Computed values

Q: What does DFT-r2SCAN give for orthorhombic GaSr₄Si₃ (Pmm2)?
A: The ρa(300 K) is 30 μΩ cm, the resistivity ρb at T = 300 K is 30 μΩ cm and the c-axis resistivity at 300 K is 1700 μΩ cm.